{"formula": "an O vacancy in amorphous Ga-Zn oxide (Ga:Zn = 1:5)", "case": "mean over sites", "xc": "HISS", "remark": "a learned potential made the glass; not checked against measurements; in r2SCAN it would probably ionise first at most sites; a larger cell would probably lower r2SCAN's barrier at most sites", "smallest single-jump barrier for the vacancy to move, charge 0 [eV]": 1.97}
{"formula": "H_i in amorphous InGaZnO4 with a low mass density of 5.24 g/cm³", "case": "averaged over sites", "xc": "hybrid DFT (HSE06)", "remark": "a learned potential made the glass; not checked against measurements; in r2SCAN it would probably ionise first at some sites; a larger cell would probably lower r2SCAN's barrier at some sites", "lowest Eb, metal-bound H → OH, single hop, charge -1 [eV]": 1.16}
{"formula": "interstitial H in amorphous In-Zn oxide (In:Zn = 1:3)", "case": "mean over sites", "xc": "DD-PBE0", "remark": "a learned potential made the glass; not checked against measurements; only 7 of 28 sites gave a value; in r2SCAN it would probably ionise first at some sites; a larger cell would probably lower r2SCAN's barrier at most sites", "lowest Eb, metal-bound H → OH, single hop, charge -1 [eV]": 1.06}
{"formula": "interstitial H2 in an amorphous In–Ga–Zn oxide with atomic ratio In:Ga:Zn = 2:1:3", "case": "averaged over sites lining the voids", "xc": "DFT (r2SCAN)", "remark": "a learned potential made the glass; not checked against measurements", "lowest single-hop barrier for H2 dissociation into a metal-bound H and a hydroxyl in charge state 0 [eV]": 0.51, "lowest Em (single H2 hop, q = 0) [eV]": 1.03}
{"formula": "an O vacancy in amorphous In-Ga-Zn oxide (In:Ga:Zn = 1:4:1)", "case": "mean over 8 sites with 1 In + 2 Ga around the O site", "xc": "hybrid DFT (HSE06)", "remark": "a learned potential made the glass; not checked against measurements", "smallest single-jump barrier for the vacancy to move, charge +2 [eV]": 0.68}
{"formula": "V_O+2H complex in a-InGaZnO (In:Ga:Zn = 3:1:2)", "case": "averaged over sites", "xc": "HSE06 (relaxed in HSE06)", "remark": "a learned potential made the glass; not checked against measurements; in r2SCAN it would probably ionise first at some sites; a larger cell would probably lower r2SCAN's barrier at some sites", "lowest energy barrier for converting two metal-bonded hydrogen atoms into one metal-bonded hydrogen and a hydroxyl group in a single hop (charge state 0) [eV]": 1.16}
{"formula": "hydrogen interstitial (H_i) in amorphous In-Zn oxide with In:Zn = 1:2", "case": "averaged over sites", "xc": "DD-PBE0", "remark": "a learned potential made the glass; not checked against measurements; in r2SCAN it would probably ionise first at some sites; a larger cell would probably lower r2SCAN's barrier at some sites", "easiest single-hop barrier for hydrogen migration among the metal cations, charge state -1 [eV]": 0.70}
{"formula": "an O vacancy holding one H in amorphous In-Zn oxide (In:Zn = 5:1)", "case": "mean over sites", "xc": "DFT (r2SCAN)", "remark": "a learned potential made the glass; not checked against measurements; only 10 of 21 sites gave a value; in r2SCAN it would probably ionise first at most sites", "easiest single-hop barrier for hydrogen migration among the metal cations, charge state +1 [eV]": 1.53}
{"formula": "oxygen vacancy in amorphous mixed Ga–Zn oxide, metal ratio Ga:Zn = 1:1", "case": "averaged over sites", "xc": "DFT (r2SCAN)", "remark": "a learned potential made the glass; not checked against measurements", "smallest single-jump barrier for the vacancy to move, charge +2 [eV]": 0.75}
{"formula": "oxygen vacancy in amorphous mixed In–Ga oxide, metal ratio In:Ga = 1:1", "case": "mean of 8 O sites, each with 1 In + 2 Ga nearest neighbours", "xc": "hybrid DFT (HSE06)", "remark": "a learned potential made the glass; not checked against measurements", "smallest single-jump barrier for the vacancy to move, charge +2 [eV]": 0.82}
{"formula": "hydrogen interstitial (H_i) in amorphous In-Ga oxide with In:Ga = 1:5", "case": "averaged over sites", "xc": "HSE06 (relaxed in HSE06)", "remark": "a learned potential made the glass; not checked against measurements; a larger cell would probably lower r2SCAN's barrier at some sites", "lowest Eb, metal-bound H → OH, single hop, charge -1 [eV]": 1.25}
{"formula": "missing oxygen atom in amorphous In-Ga-Zn oxide with In, Ga and Zn in the atomic ratio 1:1:2", "case": "mean of 3 O sites, each with 2 Ga + 1 Zn nearest neighbours", "xc": "hybrid DFT (HSE06)", "remark": "a learned potential made the glass; not checked against measurements", "smallest single-jump barrier for the vacancy to move, charge +2 [eV]": 0.60}
{"formula": "hydrogen interstitial (H_i) in amorphous In-Zn oxide with In:Zn = 2:1", "case": "3-site mean, nearest metal neighbours of the hydroxyl O: 1 In, 2 Zn", "xc": "hybrid DFT (HSE06)", "remark": "a learned potential made the glass; not checked against measurements", "lowest single-hop oxygen-to-oxygen proton migration barrier, charge +1 [eV]": 0.69}
{"formula": "an O vacancy holding two H in amorphous In-Ga-Zn oxide (In:Ga:Zn = 1:1:4)", "case": "mean over sites", "xc": "hybrid DFT (HSE06)", "remark": "a learned potential made the glass; not checked against measurements", "lowest energy barrier for converting two metal-bonded hydrogen atoms into one metal-bonded hydrogen and a hydroxyl group in a single hop (charge state 0) [eV]": 1.57, "easiest single-hop barrier for hydrogen migration among the metal cations, charge state 0 [eV]": 0.76}
{"formula": "H interstitial in amorphous In-Ga-Zn-O (In:Ga:Zn = 2:1:2)", "case": "averaged over sites", "xc": "HSE06 (relaxed in HSE06)", "remark": "a learned potential made the glass; not checked against measurements; only 4 of 28 sites gave a value; in r2SCAN it would probably ionise first at some sites; a larger cell would probably lower r2SCAN's barrier at most sites", "lowest Eb, metal-bound H → OH, single hop, charge -1 [eV]": 1.59}
{"formula": "H interstitial in amorphous In-Ga-Zn-O (In:Ga:Zn = 4:2:3)", "case": "averaged over sites", "xc": "DFT (r2SCAN)", "remark": "a learned potential made the glass; not checked against measurements; in r2SCAN it would probably ionise first at some sites", "easiest single-hop barrier for hydrogen migration among the metal cations, charge state -1 [eV]": 0.75}
{"formula": "an O vacancy holding two H in amorphous Ga2O3", "case": "mean over sites", "xc": "HSE06 (relaxed in HSE06)", "remark": "a learned potential made the glass; not checked against measurements", "min. single-hop barrier (2 metal-bound H → H2, charge 0) [eV]": 1.42, "easiest single-hop barrier for hydrogen migration among the metal cations, charge state 0 [eV]": 0.88, "lowest energy barrier for converting two metal-bonded hydrogen atoms into one metal-bonded hydrogen and a hydroxyl group in a single hop (charge state 0) [eV]": 1.39}
{"formula": "missing oxygen atom in amorphous In-Ga-Zn oxide with In, Ga and Zn in the atomic ratio 2:3:1", "case": "averaged over sites", "xc": "HISS", "remark": "a learned potential made the glass; not checked against measurements; in r2SCAN it would probably ionise first at most sites; a larger cell would probably lower r2SCAN's barrier at most sites", "smallest single-jump barrier for the vacancy to move, charge 0 [eV]": 2.23}
{"formula": "V_O+2H complex in a-InGaZnO (In:Ga:Zn = 4:1:1)", "case": "averaged over sites", "xc": "DD-PBE0", "remark": "a learned potential made the glass; not checked against measurements; in r2SCAN it would probably ionise first at some sites", "easiest single-hop barrier for hydrogen migration among the metal cations, charge state 0 [eV]": 0.91}
{"formula": "H interstitial in amorphous In-Ga-Zn-O (In:Ga:Zn = 1:3:2)", "case": "3-site mean, nearest metal neighbours of the hydroxyl O: 1 Ga, 2 Zn", "xc": "hybrid DFT (HSE06)", "remark": "a learned potential made the glass; not checked against measurements", "lowest single-hop oxygen-to-oxygen proton migration barrier, charge +1 [eV]": 0.73}
{"formula": "oxygen vacancy in amorphous mixed In–Ga oxide, metal ratio In:Ga = 3:1", "case": "averaged over sites", "xc": "DFT (r2SCAN)", "remark": "a learned potential made the glass; not checked against measurements", "smallest single-jump barrier for the vacancy to move, charge +2 [eV]": 0.48}
{"formula": "hydrogen interstitial (H_i) in amorphous Ga-Zn oxide with Ga:Zn = 1:2", "case": "average, 4 sites, each with 1 Ga + 1 Zn around it", "xc": "hybrid DFT (HSE06)", "remark": "a learned potential made the glass; not checked against measurements; in r2SCAN it would probably ionise first at some sites", "easiest single-hop barrier for hydrogen migration among the metal cations, charge state -1 [eV]": 0.95}
{"formula": "O vacancy filled by one H in amorphous In-Ga-Zn oxide, In:Ga:Zn atomic ratio 1:3:6", "case": "averaged over sites", "xc": "DFT (r2SCAN)", "remark": "a learned potential made the glass; not checked against measurements", "lowest Eb, metal-bound H → OH, single hop, charge +1 [eV]": 1.18, "easiest single-hop barrier for hydrogen migration among the metal cations, charge state +1 [eV]": 1.44}
{"formula": "hydrogen interstitial (H_i) in amorphous In-Ga oxide with In:Ga = 2:1", "case": "mean over 11 sites with 3 In around the hydroxyl's O", "xc": "hybrid DFT (HSE06)", "remark": "a learned potential made the glass; not checked against measurements", "lowest single-hop oxygen-to-oxygen proton migration barrier, charge +1 [eV]": 0.70}